Calculated properties

reaction Ru(PhEt)(chd)* → Ru(PhEt)* + chd* on Ru(10-15), PhEt: ethylbenzene, chd: 1,3-cyclohexadiene by rev-vdW-DF2 -> Ru-C separation at the saddle point for the dissociating bond 3.13 Å, magnitude of the imaginary frequency at the transition state in the rigid-slab approximation 67 1/cm, net QTAIM charge on the adsorbate in the transition state -0.65 e, zero-point vibrational energy correction to the forward reaction barrier -0.03 eV
monoclinic InGaZnO4 (No. 10), Co dopant on a Ga site, row-ordered Ga/Zn, charge state 0, S = 2, approximately Cs symmetry by r²SCAN on HSE06 geometries -> sum of Co atomic spin populations 3.03 electrons, sum of Ga atomic spin populations 0.01 electrons, sum of In atomic spin populations 0.00 electrons, sum of O atomic spin populations 0.91 electrons, sum of Zn atomic spin populations 0.04 electrons
single N-for-O substitution in an amorphous oxide with cation composition In:Ga:Zn = 2:3:1, site: O, original bond lengths: O–Ga 1.95 and 2.12 Å, O–In 2.13 and 2.30 Å by HISS (remark: a learned potential made the glass; not checked against measurements, and a related check on crystals missed; a single hole may be bound too weakly; one site in one model) -> effective correlation energy U 0.02 eV
amorphous In-Ga-Zn-O (In:Ga:Zn = 1:1:4), O atom (bonded to 3 In and 1 Zn at 2.06 to 2.33 Å), defect-free quenched configuration #2 by r²SCAN with semicore states (remark: such values missed their lab check; a learned potential made the glass) -> C_Q(¹⁷O) -2.43 MHz
amorphous SiO2 surface bearing 4.1 OH groups per nm², reaction O-[C5H15N2Si]* + Hf(NMe2)4 → O-Hf(NMe2)3* + [C5H15N2Si]NMe2 (Hf(NMe2)4 = tetrakis(dimethylamido)hafnium) at a full inhibitor layer of tris(dimethylamino)(methyl)silane (bound by SiMe(NMe2)3 + H* → SiC5H15N2* + C2H7N; 1.4 per nm²), 10 Pa gas pressure, 1.45 nm² cell by transition-state theory on optB88-vdW//r²SCAN+rVV10 (remark: not checked against measurements; from a constrained structure, not a true saddle; one patch of a glass that a learned potential made; the slab has a lower form; the true top may be higher; with estimated vibrations) -> log10[k(250 °C)/s⁻¹] for the adsorbed precursor state reacting -7.1
cubic ZrN (100) surface (No. 225), slab thickness 16.1 Å, 1×1 surface unit cell, geometry optimized, interplanar distance at the cut 2.29 Å, mixed Zr/N termination on both faces, Zr at depth 2.36 Å from the uppermost atom by r2SCAN -> z − z_bulk (z along the outward surface normal) -0.03 Å, in-plane displacement from the bulk position 0.00 Å, net Bader charge 1.88 e, nearest Zr–N separation 2.293 Å
iPrOH adsorbed on a free monolayer of h-BN, coverage 0.74 per nm², intact by r²SCAN+rVV10 -> shortest nonbonded O···B distance between adsorbate O and surface B 2.88 Å
antipolar o-HfO2 (Pbca) with Ti substituted at 6.25% of the cation sites, no applied stress, one SQS realization with cell contents Hf30Ti2O64 by r2SCAN (remark: not checked against measurements) -> total energy relative to the ferroelectric orthorhombic phase (Pca21) -12.7 meV per formula unit
amorphous In-Ga-Zn oxide (In:Ga:Zn = 4:2:3), In atom (bonded to 5 O; 3.92 Å from the defect) at an O vacancy holding one H (charge -1; as H on metal; the missing O was bonded to 1 In, 1 Ga and 1 Zn; nearest metals Ga at 1.4 Å, In at 1.8 Å, Zn at 2.2 Å, In at 3.2 Å and Zn at 3.3 Å) by HSE06 on r²SCAN geometries (remark: such values missed their lab check, which had only other elements; a learned potential made the glass; it may ionize in a larger cell; metals trap two of the electrons, and in HSE06 such forms are almost never as stable as charge +1) -> ¹¹⁵In quadrupole coupling C_Q (eQV_zz/h) -200 MHz
reaction SiCl* → Cl* + Si* on Si-terminated ZrSi2(021) (axes c < a < b) by RPBE//rev-vdW-DF2 (remark: not checked against measurements) -> reaction energy with each species adsorbed separately -0.15 eV
Sn on Ga's site with added F near the interface of amorphous Al2O3 on amorphous InGaZnO4, 0.6 Å into the amorphous InGaZnO4 from interface 1 by HISS (remark: one site in one model; shallow levels aren't counted; includes a wider rearrangement of the stack) -> stable defect charge at EF − EV = 0, with EV that of a-InGaZnO4 2 e, thermodynamically stable charge state for EF at the a-InGaZnO4 CBM 0.00 e
Si (No. 227), ordered alloy with Zn substituting for 1 of 16 Si atoms, electrically neutral F-43m cell of Si15Zn, tensile test along [111], fully relaxed apart from the imposed strain by PBEsol -> tensile Cauchy stress σ at a strain of 1% 1.21 GPa, tensile Cauchy stress σ at a strain of 2.5% 2.75 GPa, tensile Cauchy stress σ at a strain of 5% 5.37 GPa, tensile Cauchy stress σ at a strain of 7.5% 8.52 GPa, tensile Cauchy stress σ at a strain of 10% 11.8 GPa, tensile Cauchy stress σ at a strain of 12.5% 14.8 GPa
2,3-dimethyl-1,3-butadiene adsorbed on hydroxylated α-Al2O3(0001), with 15.3 bridging OH per nm², adsorbed without dissociation, 0.73/nm² by r²SCAN+rVV10 (remark: not checked against measurements) -> adsorption energy, defined as E(adsorbate/surface) − E(surface) − E(free adsorbate) -0.70 eV
an isolated pair of neutral Zr and Pt atoms, lowest electronic state found, spin-unrestricted by scalar-relativistic r²SCAN -> ⟨S²⟩(R = 1.4 Å) 2.00, ⟨S²⟩(R = 1.5 Å) 2.00, ⟨S²⟩(R = 1.6 Å) 2.01, ⟨S²⟩(R = 1.8 Å) 2.01, ⟨S²⟩(R = 2 Å) 2.01
two-atom system of uncharged O and Cl in free space, lowest electronic state found, relative to the separated-atom limit by scalar-relativistic MP2 (remark: not checked against measurements) -> V(r = 1.4 Å) -2.222 eV
amorphous In-Ga-Zn-O (In:Ga:Zn = 1:1:2), In atom (bonded to 5 O; 2.89 Å from the defect) at interstitial H (charge -1; as H on metal; nearest metals In at 1.8 Å, In at 2.0 Å, In at 2.9 Å, Zn at 3.0 Å and Zn at 3.0 Å) by LAK on r²SCAN geometries (remark: such values missed their lab check, which had only other elements; a learned potential made the glass; usually not the lowest form at this charge; includes a lasting rearrangement of the glass) -> ¹¹⁵In quadrupole coupling C_Q (eQV_zz/h) -136 MHz